| Formula | System | Theory | Remark | Height above the adsorbate-free surface's top heavy atom [Å] |
|---|---|---|---|---|
| α-cristobalite SiO<sub>2</sub>(101) slab with single (Q3) silanols at a coverage of 4.9 nm⁻² | C atom (in C12H31MoN4; bonded to N and 3 C; C-N 1.44 Å, C-C 1.54 Å) of the adsorbed product of the step O-H* + Mo(NtBu)2(NMe2)2 → O-Mo(NtBu)(NHtBu)(NMe2)2*, coverage = 0.61/nm2 | r²SCAN+rVV10 | the product may have lower forms | 5.3 |